First-principles data

Within DFT-PBE, TiPt₈(001) (space group I4/mmm, tetragonal) (5.9 Å thick layer) (remark: doubtful) is found to have a D(E) averaged from about 0.2 eV below to about 0.2 eV above E_F of 0.974 states/eV per atom.
Within MACE-MPA-0 (machine-learned potential), CaIn2Si2 (space group P4mm) is found to have a formation enthalpy of 0.10 eV atom⁻¹.
2H-zinc selenide(10-10) (13.8 Å thick layer) was studied in DFT-PBEsol, where its surface energy per unit area equals 0.37 J m⁻². When ZnSe (F-43m) is measured, the surface energy is 0.6 J/m² ((110) face, fracture energy, fracture experiments).
Within hybrid DFT (HSE06), SrMg₂FeH₈(10-10) (space group P-3m1, trigonal) (3.9 Å thick layer) (remark: doubtful) is found to have a CBM depth below vacuum of 1.48 eV.
Within DFT (r2SCAN), B substituting for C in dolomite CaMgC2O6 (space group R-3) (1 in 8) is found to have a total spin moment m_s of the cell of 1 μ_B and a maximum atom-resolved spin moment of 0.268 μ_B.
The (001) surface of lautite (CuAsS) (space group Pnma) (8.0 Å film) was studied in PBE+D4 (remark: doubtful: it includes the strain energy of another functional's geometry), where its surface energy per unit area equals 1.25 J m⁻².
Within PET-OMat-S (machine-learned potential), FeCoB(010) (space group Ima2, orthorhombic) (10.1 Å thick layer) is found to have a surface energy per unit area of 3.22 J m⁻².
Ca₂MnFeSi₂ (space group P-4m2, tetragonal) was studied in DFT-PBEsol, where its a equals 3.873 Å and its cell length c equals 7.492 Å.
A neutral vacant platinum site in BaPtP (space group P2₁3, cubic) (24-atom simulation cell) was studied in DFT (r2SCAN), where its D(E) averaged from about 0.4 eV below to about 0.4 eV above E_F equals 0.374 states/eV per atom.
Re2N (space group P63/mmc) was studied in revPBE, where its D(E) averaged from about 0.2 eV below to about 0.2 eV above E_F equals 0.372 states/eV per atom.
ordered Ta₀.₂₅Nb₀.₇₅As₀.₂₅P₀.₇₅ (space group Pmm2, orthorhombic) was studied in DFT-PBE, where its D(E) averaged from about 0.4 eV below to about 0.4 eV above E_F equals 0.258 states/eV per atom.
Within PET-OMat-S (machine-learned potential), ordered Cd₀.₇₅Zn₀.₂₅Se₀.₅Te₀.₅ (space group Cm, monoclinic) (remark: without LO-TO splitting) is found to have a maximum zone-center phonon frequency (no LO-TO splitting) of 189 1/cm.
Within PBE+rVV10L, 2H-aluminum phosphide(11-20) (11.7 Å thick layer) is found to have an ionization potential of 5.78 eV.
CrB-type calcium monosilicide (space group Cmcm, orthorhombic) was studied in DFT-PBEsol, where its D(E) averaged from about 0.2 eV below to about 0.2 eV above E_F equals 0.481 states/eV per atom.
P4Se5S (space group Cm) was studied in PBE+D3(BJ) (remark: doubtful: the cell and its end members may not have kept one structure), where its mixing enthalpy with respect to C2/m P₂Se₃ and C2/m P₂S₃ equals 8.907 meV per atom.
PbCdSSe (space group R3m) was studied in optB86b-vdW, where its calculated E_g (direct) equals 0.906 eV.
Within PBE+D3(BJ), a sheet of TaZrS4 (space group P2/m) (4 layers) is found to have a D(E) averaged from about 0.2 eV below to about 0.2 eV above E_F of 0.367 states/eV per atom.
Within SevenNet-l3i5 (machine-learned potential), a neutral vacant lead site (site 2 of 2) in Pb₂SnTiO₆ (space group R3m, rhombohedral) (30-atom simulation cell, with respect to the elemental phases) is found to have a defect formation enthalpy ΔH_f of 3.52 eV.
Within rev-vdW-DF2, a sheet of ZrSSe (space group P3m1, trigonal) (3-layer slab) is found to have an average electron effective mass of 0.43 mₑ.
A bromine atom occupying a sulfur lattice site in hexagonal cadmium sulfide (5.56% Br-doped) was studied in DFT-PBE, where its a equals 4.229 Å, its cell length c equals 6.909 Å, its average of the 4 shortest interatomic distances from the doping site equals 2.909 Å and its volume change per atom equals 2.472 %.
Within WC, NiAs-type chromium monotelluride(11-20) (space group P6₃/mmc, hexagonal) (6.2 Å thick layer) is found to have a magnetic moment per atom of 2.00 μB/atom.
Within DFT (r2SCAN), ordered In₀.₄Ga₀.₄Al₀.₂P(11-20) (space group R3m, rhombohedral) (7.9 Å thick layer) (remark: doubtful: it includes the strain energy of another functional's geometry) is found to have a surface energy per unit area of 0.77 J m⁻².
Ga3Al3P4Sb2 (space group Pmm2) was studied in PET-MAD-S 1.6 (machine-learned potential), where its bulk modulus B equals 67 GPa.
A (100) film of ordered W₀.₅Mo₀.₅Si₂ (~8 Å thick ({001} of the parent tetragonal lattice), outermost Si replaced by As) was studied in DFT (LDA), where its calculated electronic band gap equals 0.00 eV.